Computed values

Sc2ZrGaC in P4/mmm was studied in r²SCAN, where its reflectance at 450 nm equals 53 %, its reflectance at 550 nm equals 51 %, its reflectance at 633 nm equals 49 % and its reflectance at 650 nm equals 49 %. ZrAg₂Se₂S in C2/m, monoclinic was studied in r²SCAN shifted to the HSE06 gap, where its 589 nm index of refraction with vibration direction approximately normal to (100) equals 3.24, its refractive index along the b axis at 589 nm equals 3.52 and its RI at 589 nm (8° from the c axis) equals 3.72.